a-InGaZnO₄ obtained at a quenching rate of 270 K ps⁻¹, O atom (of a hydroxyl; neighbours In at 2.15 Å (which has 6 O), In at 2.23 Å (5 O); H at 0.963 Å; 0.96 Å from the defect) at interstitial H (charge -1; as a hydroxyl; nearest metals In at 2.7 Å, In at 2.8 Å, Ga at 3.2 Å, In at 3.5 Å and Zn at 3.5 Å) / HSE06 ΔSCF on r2SCAN geometries (remark: a learned potential made the glass; it may ionize in a larger cell; metals trap two of the electrons, and in HSE06 such forms are almost never as stable as charge +1; without the cell's charged background, about 0.2 eV higher per unit of positive charge) / core-level O 1s binding-energy shift (relative to its element's mean in the defect-free film) 0.56 eV
Al₂O₃ on (0001)-oriented Al₀.₂₅Ga₀.₇₅N, O atom (bonded to 2 Al at 1.71 to 1.72 Å with an angle of 137°; 5.1 Å from the defect's centre; 1.5 Å into the amorphous Al2O3 from the interface at the N face (000-1) of Al0.25Ga0.75N) at an O vacancy (charge 0; 1.1 Å into the amorphous Al2O3 from the interface at the N face (000-1) of Al0.25Ga0.75N) in a stack / r2SCAN ΔSCF on HSE06 geometries (remark: atoms' shifts narrowly missed their lab check; one small model of the interface; the glass has partly ordered; atoms move off their sites) / core-level O 1s binding-energy shift (relative to the mean line inside the amorphous Al2O3 without the defect) -1.25 eV
SiO₂/Si(001), O atom (bonded to 2 Si at 1.57 to 1.80 Å with an angle of 144°; 3.6 Å from the defect's centre; 3.1 Å into the amorphous SiO2 from the interface) at an O dangling bond (backed by one Si) (charge -1; 4.0 Å into the amorphous SiO2 from the interface) in a stack / r2SCAN ΔSCF on HSE06 geometries (remark: atoms' shifts narrowly missed their lab check; one small model of the interface) / core-level O 1s binding-energy shift (relative to the mean line inside the amorphous SiO2 without the defect) -2.60 eV
SiO2 on the polar faces of 4H-SiC (model 3), O atom (bonded to 2 Si at 1.60 to 1.67 Å with an angle of 148°; 3.4 Å from the defect's centre; 1.6 Å into the amorphous SiO2 from the interface at the C face (000-1) of 4H-SiC) at interstitial C (charge -1; spin moment 1 μB; 0.4 Å into the amorphous SiO2 from the interface at the C face (000-1) of 4H-SiC) in a stack / HSE06 ΔSCF (remark: atoms' shifts narrowly missed their lab check; one small model of the interface; the mean of any spin-split line; a lower structure may be missing) / core-level O 1s binding-energy shift (relative to the same atom without the defect) -1.33 eV
amorphous mixed oxide of indium, gallium and zinc in the atomic proportions 5:1:3, O atom (neighbours Ga at 1.84 Å (which has 4 O), Ga at 1.91 Å (3 O), In at 2.16 Å (6 O); 3.09 Å from the defect) at an O vacancy (charge 0; the missing O was bonded to 2 In, 1 Ga and 1 Zn; nearest metals Ga at 1.7 Å, Zn at 1.7 Å, In at 2.5 Å, In at 3.0 Å and Ga at 3.5 Å) / HSE06 ΔSCF on r2SCAN geometries (remark: not checked against measurements; a learned potential made the glass) / core-level O 1s binding-energy shift (relative to its element's mean in the defect-free film) -0.25 eV
4H-SiC(0001̄) slab with one H atom bonded to each top-layer C atom, O atom (in OH; bonded to H, and to C of the surface) of reacted atomic O (turned into OH (with H from the slab, on C)), coverage 1.02 per nm² / r2SCAN ΔSCF on r2SCAN+rVV10 geometries (remark: not checked against measurements; other products may be lower) / core-level O 1s binding-energy shift (relative to O bonded to 2 H in gaseous H2O) -3.84 eV / initial-state part of the O 1s shift (relative to O bonded to 2 H in gaseous H2O) -0.45 eV / final-state (screening) part of the O 1s shift (relative to O bonded to 2 H in gaseous H2O) -3.39 eV
cubic In₂O₃, Pt replacing In, charge +1, on the In site with 6 O at 2.18 Å, atom: O with 1 Pt at 2.04 Å and 3 In at 2.20 to 2.26 Å, 2.0 Å from the defect / HSE06 ΔSCF on r2SCAN geometries (remark: such values missed their lab check) / core-level O 1s binding-energy shift (relative to the perfect crystal) 0.79 eV
hydroxylated (1̄11) surface of monoclinic HfO₂ with 2.3 terminal and 2.3 bridging OH groups per nm², O atom (in Br2HHfO; bonded to H and Hf) of the adsorbed product of the step O-HfBr3* + H2O → O-HfBr2(OH)* + HBr (earlier: HfBr4 binds at O-H and loses Br as HBr), coverage 0.76 per nm² / HSE06 ΔSCF on r2SCAN+rVV10 geometries (remark: not checked against measurements; the product may have lower forms) / core-level O 1s binding-energy shift (relative to O bonded to 2 H in gaseous H2O) -3.30 eV